Calculated properties

Task: estimate the HSE06 + SOC result for holes in Zr2Ni2AlBi (space group I-42d).
Answer: Seebeck coefficient at 900 K (doping 1e+18 per cm³) -249 μV/K, Seebeck coefficient at 900 K (doping 1e+19 per cm³) 85 μV/K, Seebeck coefficient at 900 K (doping 1e+20 per cm³) 394 μV/K and Seebeck coefficient at 900 K (doping 1e+21 per cm³) 213 μV/K

Task: estimate the r²SCAN result for BO9Sm3W (space group P63, No. 173) (calculated at 600 K).
Answer: median free path (heat carriers) 14 nm, median speed (heat carriers) 2.6 km/s and median lifetime (heat carriers) 4.7 ps

Q: What does PBEsol + SOC give for BaSn2Zn2 (space group P4/nmm, No. 129)?
A: The phonon energy below which half of the resistivity at 77 K lies is 7.9 meV.

Task: estimate the r2SCAN + SOC result for p-type carriers in scheelite-type CaO4Se (remark: The holes are so heavy that they may hop rather than move in bands, which the calculation assumes).
Answer: Seebeck coefficient at 600 K (doping 1e+18 per cm³) 866 μV/K, Seebeck coefficient at 600 K (doping 1e+19 per cm³) 667 μV/K, Seebeck coefficient at 600 K (doping 1e+20 per cm³) 469 μV/K and Seebeck coefficient at 600 K (doping 1e+21 per cm³) 270 μV/K